Calculated properties

We ran optB86b-vdW on r2SCAN geometries on dissolved Li in OsAl in Pm-3m (rich limits set by the pure elements or spontaneous vacancies, ignoring other compounds) (remark: the same calculation in r2SCAN missed its lab check; this route is in doubt) and found that its equilibrium activation energy for diffusion by the Os vacancy mechanism, relative to its most stable site (Os-rich limit) is 3.94 eV, its equilibrium activation energy for diffusion by the Al vacancy mechanism, relative to its most stable site (Os-rich limit) is 6.22 eV, its equilibrium activation energy for diffusion by the Os vacancy mechanism, relative to its most stable site (Al-rich limit) is 3.20 eV and its equilibrium activation energy for diffusion by the Al vacancy mechanism, relative to its most stable site (Al-rich limit) is 8.43 eV.